First-principles data

r2SCAN meta-GGA gives the (010) surface of CuZnF4 (C2/c) (ending in 4 F over Zn) a surface energy per unit area of 0.35 J m-2.